Calculations on interstitial H near the interface of SiO2 on Si(110) (5.2 Å into the amorphous SiO2 from interface 2, bonded to 1 O at charge +1, bonded to 1 Si at charge -1) with TASK (remark: one site in one model; a metastable level in HSE06; a lower state of another sort isn't counted; its depth differs with its charge; the same calculation in HSE06 missed its lab check) yield a transition level above valence band of Si (0/-1) of 0.35 eV.
With r2SCAN + one-dimensional multiphonon theory with HSE06 coupling, we obtain for substitutional nickel on the aluminum site (NiAl) in AlN (net spin 2 μB at charge -1 and 1 μB at charge -2) (remark: from an extrapolated curve; other routes probably dominate; such values missed their lab check badly, and real capture can be far faster) a direct multiphonon capture cross-section at 300 K (electron capture at charge -1) of 5.1e-19 cm².
With r2SCAN ΔSCF, we obtain for an O atom (neighbours Zn at 1.97 Å (which has 4 O), In at 2.10 Å (5 O), In at 2.15 Å (5 O), In at 2.55 Å (6 O); 3.25 Å from the defect) at interstitial H (charge -1; as H on metal; nearest metals Ga at 1.6 Å, In at 2.7 Å, Zn at 2.8 Å, In at 3.1 Å and Ga at 3.5 Å) in amorphous InGaZnO_x (In/Ga/Zn molar ratio 2/2/1) (remark: not checked against measurements; a learned potential made the glass; usually not the lowest form at this charge; includes a lasting rearrangement of the glass; without the cell's charged background, about 0.2 eV higher per unit of positive charge) a core-level O 1s binding-energy shift (relative to its element's mean in the defect-free film) of 0.58 eV.
With r2SCAN, we obtain for C on P's site in zinc-blende InP (space group F-43m) (charge -1) a Bader charge of In (mean over 4 atoms 2.2 Å from the defect's centre) of 0.89 e and a Bader charge of P (mean over 12 atoms 4.1 Å from the defect's centre) of -0.84 e.